According to r2SCAN+rVV10, Cu1 Se5 Sr2 Zr1 in Cmc21 has a Sr 4d partial density of states at the Fermi level per eV per Sr atom of 0.042, a Cu 3d partial density of states at the Fermi level per eV per Cu atom of 0.68, a Zr 4d partial density of states at the Fermi level per eV per Zr atom of 0.17 and a Se 4p partial density of states at the Fermi level per eV per Se atom of 0.47. According to r²SCAN, ordered Hf0.25Ti0.75Mn2 in P3m1 has a Hf 5d partial density of states at the Fermi level per eV per Hf atom of 0.45, a Ti 3d partial density of states at the Fermi level per eV per Ti atom of 0.61 and a Mn 3d partial density of states at the Fermi level per eV per Mn atom of 0.36.